First-principles data

crystal; symmetry; system; functional; remark; result
AuPdSbSn; -; slab model of the (11-20) surface, ~8 Å thick, outermost Sn replaced by In; optB88-vdW; -; work function 4.68 eV
ReSSe3W; -; isolated sheet; DFT (PBEsol); doubtful; work function 4.08 eV
BrI2Na3; I4/mmm, tetragonal; -; PET-OMAD-S (machine-learned potential); -; volume 30.7 Å³/atom
In9Mg2Sn; P4/mmm, tetragonal; Ca-for-Mg substitution, site fraction 1/4; PET-OMAD-S (machine-learned potential); -; substitution energy -1.09 eV
bismuth manganite(1 0 0) surface; Pnma, orthorhombic; 5.6 Å thick; r2SCAN meta-GGA; -; "mean distance to the nearest neighbour 1.974 Å; distance between the film's outermost nuclei 4.556 Å; shortest distance between two atoms 1.828 Å"
CoHfInNi; F-43m, cubic; Pd-for-Ni substitution, site fraction 1/8; DFT (PBEsol); -; substitution energy -0.35 eV
TiMoC; I41md; (110) surface, 7.5 Å film; r2SCAN meta-GGA; -; surface energy 2.92 J/m2
Al3AsInPSb2; Amm2, orthorhombic; -; r²SCAN+rVV10; doubtful: it includes the strain energy of another functional's geometry; energy of mixing from Al4PAsSb2 and In4PAsSb2 in the Amm2 structure 18.87 meV/atom
Ba2BiNbO6; C2/m, monoclinic; -; r2SCAN meta-GGA; -; volume 15.8 Å³/atom
AuPt2Zn6(1 0 0) surface; C2/m, monoclinic; 8.1 Å thick; DFT (PBEsol); -; density of states within about 0.2 eV of the Fermi level 0.353 states/eV per atom
Mg3Y3PdGa2; P31m; La substituting for Y, 1 in 9; AM05; doubtful: it includes the strain energy of another functional's geometry; substitution energy 0.33 eV
TiV5W6; Immm; -; DFT (PBEsol); -; volume 14.4 Å³/atom
N6NbTi3Zr2; Pmm2, orthorhombic; neutral Zr vacancy defect (site 2 of 2), 48 atoms per supercell; HSE06 hybrid DFT; -; density of states within about 0.4 eV of the Fermi level 0.312 states/eV per atom
AlSn3Zr5; P6_3/mcm, hexagonal; neutral Sn self-interstitial, 36-atom host supercell, chemical potentials taken from the elemental phases; r2SCAN meta-GGA; -; formation energy 3.80 eV
Mo2Se8TaW; Imm2, orthorhombic; Sc-for-Mo substitution, site fraction 1/4; r²SCAN+D3(BJ)-ATM; -; substitution energy -0.26 eV
FePt2(0 0 1) surface; I4/mmm, tetragonal; 11.3 Å thick; MS-B86bl; -; net magnetic moment 1.30 μB/atom
Br4CuGa; I-4, tetragonal; -; DD-r²SCANH; -; "calculated widest gap near the Fermi level 4.880 eV; calculated gap between filled and empty levels 4.880 eV"
HfCrP; P-62m; (10-10) surface, 11.4 Å film; DFT (PBEsol); -; "density of states within about 0.2 eV of the Fermi level 0.727 states/eV per atom; spin polarisation near the Fermi level -19.40 %; largest spin moment on one atom 1.824 μB"
AuCl3K4; Pm-3m, cubic; Te-for-Cl substitution, site fraction 1/12; HSE06 hybrid DFT; -; "calculated widest gap near the Fermi level 2.700 eV; calculated gap between filled and empty levels 1.153 eV; net spin moment of the cell 1 μB; largest spin moment on one atom 0.548 μB"
Er2O7Zr2; C2/m, monoclinic; -; HSE06 hybrid DFT; -; net magnetic moment 0.55 μB/atom
BaLaPd2Sb2; P-3m1; P substituting for Sb, 1 in 8; HSE06 hybrid DFT; doubtful; density of states within about 0.4 eV of the Fermi level 0.276 states/eV per atom
GeRu5Ti4(1 1 0) surface; P4/mmm, tetragonal; 8.6 Å thick; HSE06 hybrid DFT; doubtful; density of states within about 0.2 eV of the Fermi level 0.377 states/eV per atom
TiRhAs; Pnma; Mn substituting for Ti, 1 in 8; HSE06 hybrid DFT; doubtful: it includes the strain energy of another functional's geometry; substitution energy 1.71 eV
Ru4Sn6Y; I-42m, tetragonal; In-for-Sn substitution (site 1 of 2), site fraction 1/18; MACE-MPA-0 (machine-learned potential); -; substitution energy 0.39 eV
Ta2Mo; I4/mmm; (110) surface, 4.5 Å film; DFT-LDA; doubtful; density of states within about 0.2 eV of the Fermi level 1.318 states/eV per atom
AgCu5(0 1 0) surface; Amm2, orthorhombic; 3.9 Å thick; HISS; -; work function 4.33 eV
B19 PdTi; -; Hf-for-Ti substitution, site fraction 1/16; HSE06 hybrid DFT; doubtful: the cells may differ in a second way, such as a distortion that only some of them made, so their differences needn't come from the stated change; substitution energy -0.39 eV
PtSbAs; P213; (001) surface, 12.4 Å film; HSE06 hybrid DFT; -; electron affinity 4.79 eV
Cd2S2Se3Zn3(11-20) surface; R3m, rhombohedral; 4.0 Å thick; HISS; -; ionization energy 6.84 eV
MoS3SeTa; R3m, rhombohedral; As-for-Se substitution, site fraction 1/4; HISS; -; density of states within about 0.4 eV of the Fermi level 0.386 states/eV per atom
LaPSe; Pnma; neutral La vacancy, 24-atom cell, from the pure elements; DFT-LDA; doubtful: it includes the strain energy of another functional's geometry; formation energy 7.19 eV
silica; P6_322, hexagonal; Br-for-O substitution (site 1 of 2), site fraction 1/24; TASK; -; "net spin moment of the cell 1.002 μB; largest spin moment on one atom 0.222 μB"